Crystal; Space group; Case; Method; Remark; Isotropic ²⁹Si hyperfine coupling a [MHz]; Axial ²⁹Si hyperfine coupling b (A∥ = a + 2b) [MHz]
diamond cubic Si; #227; Ga_{Si}-Pt_{Si} associate, charge 0, spin 1/2, about Cs symmetry, nucleus: Si with 4 Si at 2.35 to 2.36 Å, 3.95 Å from the atom with the most spin, mean of 2 alike; DD-PBE0 on HSE06 geometries; the isotropic part lacks core polarization; -22.7; -4.57